Simulation summary

r²SCAN run on amorphous InGaZnO4 quenched at 3 K/ps, In atom (bonded to 5 O; 2.67 Å from the defect) at interstitial H (charge +1; as a hydroxyl; nearest metals Ga at 2.2 Å, Zn at 2.4 Å, Zn at 2.4 Å, Zn at 2.5 Å and In at 2.7 Å) (remark: not checked against measurements; a learned potential made the glass; without the cell's charged background, about 0.2 eV higher per unit of positive charge; with the core hole its sign may differ) finished: initial-state In 1s core-level shift (CLS) from the mean In binding energy in the defect-free film = -0.04 eV, change in the atom's initial-state In 1s binding energy on introducing the defect = 0.17 eV
ωB97X-D3(BJ) run on transition state of the gas-phase protolysis MoO2I2 + (CH3)3CNH2 → MoO2((CH3)3CNH)I + HI, via the spin-singlet route finished: length of the Mo-I bond being cleaved = 4.14 Å, Mo-I Mayer bond order (breaking bond) = 0.08, length of the H-N bond being cleaved = 1.34 Å, H-N Mayer bond order (breaking bond) = 0.31, d(Mo–N) of the forming bond = 2.01 Å, MBO of the forming Mo–N bond = 0.79
PBEsol on HSE06 geometries run on m-HfO2, (Lu_{Hf} + W_{Hf}) complex, charge 0, spin 1/2, about C1 symmetry, nucleus: W with 7 O at 1.92 to 2.22 Å, part of the defect and with the most spin finished: spin-up minus spin-down electron count in the atom's Voronoi cell = 0.688 electrons
binary-encounter-Bethe (BEB) theory on Hartree-Fock orbitals with an ωB97M-V threshold run on gaseous CCl3Br, name: bromotrichloromethane (remark: this method missed its lab check) finished: peak electron-impact total ionization cross section (TICS) = 14.4 Å²